Computed values

Task: estimate the r²SCAN-L result for the (11-20) surface plane of ordered ZrZnGa0.5Al0.5 [P-6m2] (8.5 Å thick) (remark: doubtful: it includes the strain energy of another functional's geometry).
Answer: surface energy σ 1.61 J m-2

Task: estimate the N12 result for the (100) surface plane of Cu5GaAl2 [I4/mmm] (10.5 Å thick) (remark: doubtful: it includes the strain energy of another functional's geometry).
Answer: surface energy σ 1.27 J m-2

Task: estimate the r2SCAN result for the (001) surface plane of BaZnCl4 [Pbcn] (10.2 Å thick).
Answer: surface energy σ 0.22 J m-2

Task: estimate the PET-OMat-S (machine-learned potential) result for the (001) surface of RhNi4Cu4 [I4/mmm] (5.3 Å film).
Answer: surface energy σ 2.05 J m-2

Q: What does PBEsol give for the (001) surface plane of V3Ru [Cmcm] (4.2 Å thick)?
A: The surface energy σ is 3.05 J m-2.

Task: estimate the r2SCAN result for the (110) surface plane of NiB [I41/amd] (5.2 Å thick).
Answer: surface energy σ 1.67 J m-2

Task: estimate the r2SCAN result for the (11-20) surface plane of ordered Cd0.75Zn0.25S0.75Te0.25 [P3m1] (6.2 Å thick).
Answer: surface energy σ 0.29 J m-2

Task: estimate the r2SCAN result for the (10-10) surface plane of AuAg2In [P-3m1] (13.1 Å thick).
Answer: surface energy σ 0.46 J m-2

Task: estimate the PBEsol result for the (010) surface of IrPdSi2 [P21/m] (8.8 Å film).
Answer: surface energy σ 2.10 J m-2

Q: What does LDA give for the (100) surface plane of Ca2MgSe3 [Immm] (8.1 Å thick) (remark: doubtful: it includes the strain energy of another functional's geometry)?
A: The surface energy σ is 0.93 J m-2.

Task: estimate the PBEsol result for the (010) surface plane of Nb2VSe4 [C2/m] (8.6 Å thick) (remark: not the ground state).
Answer: surface energy σ 1.13 J m-2

Q: What does PET-OMat-S (machine-learned potential) give for the (11-20) surface plane of MgHf4InN2 [P-6m2] (8.0 Å thick)?
A: The surface energy σ is 1.68 J m-2.

Q: What does r2SCAN give for the (100) surface plane of Ca2Pd2Cu [Fdd2] (7.2 Å thick)?
A: The surface energy σ is 1.11 J m-2.

Q: What does r²SCAN+SOC give for the (010) surface plane of TiW3 [Immm] (8.9 Å thick)?
A: The surface energy σ is 3.12 J m-2.

Q: What does LDA give for the (11-20) surface plane of PbGeTeO6 [P312] (7.7 Å thick) (remark: doubtful: it includes the strain energy of another functional's geometry)?
A: The surface energy σ is 1.40 J m-2.

Task: estimate the r²SCAN+SOC result for the (001) surface plane of MgLaSn [I4/mmm] (8.2 Å thick).
Answer: surface energy σ 0.59 J m-2